{"compound": "TlInAl2Po4", "space_group": "P4/nbm, no. 125", "method": "DFT (r2SCAN)", "energy difference ΔE with respect to the I422 ordered configuration [meV/atom]": 0.240}